Computed values

## trigonal HfZr3SSe7 in #156
rVV10 results
frequency of the lowest Γ-point optical mode (negative values denote imaginary frequencies): 16.11 cm⁻¹

## trigonal V3S5Se in #156
HSE06+D3(BJ) results
largest atomic spin magnetic moment: 1.036 μB

## orthorhombic Li2TiO3 in #65
HSE06 results
computed E_gap: 3.72 eV

## monoclinic ScAl3N4 in #6, +1% biaxial strain in the (100) plane
r2SCAN results
lattice constant a: 4.995 Å
lattice constant b: 3.234 Å
unit-cell parameter c: 5.667 Å
density: 3.300 g/cm³
average nearest-neighbor distance: 1.907 Å
minimum first-shell distance around N: 1.851 Å

## cubic B4AsP3 in #215
PBEsol results
formation enthalpy: -0.32 eV/atom

## monoclinic Sr2SnS3 in #15
MS2 results
remark: doubtful: it includes the strain energy of another functional's geometry
formation enthalpy: -1.70 eV/atom

## tetragonal Zr2PtNiGe2 in #115
PET-OMat-S (machine-learned potential) results
formation enthalpy: -0.87 eV/atom

## rhombohedral HfNbC2 in #166, +2% biaxial strain in the (11-20) plane
rSCAN results
mean Fermi velocity ⟨vF⟩: 6.338 10⁵ m/s

## orthorhombic NbMo2Al in #40
r2SCAN results
density: 8.167 g/cm³
average nearest-neighbor distance: 2.578 Å
lattice constant a: 5.034 Å
lattice constant b: 7.091 Å
unit-cell parameter c: 7.105 Å
average nearest-neighbor distance at the 14-coordinate Nb site: 2.922 Å

## orthorhombic ZrRhPdAu in #47
PBEsol+DMFT results
computed E_gap: 0.00 eV

## triclinic Hg3As2Br2 in #2
LDA results
formation enthalpy: -0.32 eV/atom

## rhombohedral Ag2PbSnCl6 in #146
r2SCAN results
largest normal-mode wavenumber at the simulation cell's Brillouin-zone center: 228.8 cm⁻¹

## AlYSn2 in I4/mmm
PBEsol results
remark: without LO-TO splitting
maximum zone-center phonon frequency (no LO-TO splitting): 228 cm⁻¹

## hexagonal BaP in #187, on the lattice of CaP
WC results
DOS within ~0.2 eV of EF: 0.555 states/eV per atom
mean Fermi velocity ⟨vF⟩: 2.508 10⁵ m/s

## Mg2Pb2SnS5 in R3m, +1.2% uniaxial strain along [0001]
HISS results
computed E_gap: 0.83 eV

## VPd2Cu in P4/mmm
PBEsol results
ρ(300 K): 21.3 uOhm cm